DFT results

Formula	Symmetry	System	Theory	Electron work function [eV]
arsenopyrite-type RhP2	P21/c, no. 14	(100) slab, 5.3-Å-thick slab	SCAN+rVV10	5.2
CuGa2Te4 (copper gallium telluride)	-	slab model of the (101) surface, approximately 10 Å thick, indexed in the ordered unit cell, with Se on the outermost Te sites	AM05	5.3
ThSe (thorium selenide)	-	slab model of the (110) surface, approx. thickness 10 Å, Y instead of the outermost Th	HSE06	2.1
tetragonal intermetallic Mg5In4Al	P4/mmm, no. 123	(110) slab, 4.5-Å-thick slab	r2SCAN	3.8